Simulation summary

Crystal & Symmetry & System & Theory & Remark & Result \\
\hline
LaN$_{2}$ & C2/c, monoclinic & - & MACE-MPA-0 (machine-learned potential) & - & volume 15.8 Å³/atom \\
In$_{3}$NP$_{2}$ & P3m1, trigonal & biaxial ε$_{∥}$ = +0.8% in (0001) ∥ {111}_cubic & HSE03 & - & computed gap between filled and empty levels 0.000 eV \\
fergusonite NbO$_{4}$Y & C2/c, monoclinic & K$_{Y}$ defect, sublattice concentration 1/4 & HSE06 & doubtful: it includes the strain energy of another functional's geometry & substitution energy 11.17 eV \\
VTe2H & R3m & Ti substituting for V, 1 in 13 & r2SCAN+D3(BJ) & doubtful & substitution energy -0.75 eV \\
PbSnSTe & Pmm2 & - & SG4 & - & volume 28.1 Å³/atom \\
CrV$_{5}$W$_{4}$ & P4/mmm, tetragonal & (110) surface plane, thickness t = 4.3 Å & PBEsol & - & work function 4.75 eV \\
TaNiSi & Pnma & - & PBEsol & - & volume 13.1 Å³/atom \\
La4Sn2O & I4/mmm & (100) surface, 4.8 Å film & PBEsol & - & density of states within about 0.2 eV of the Fermi level 1.336 states/eV per atom \\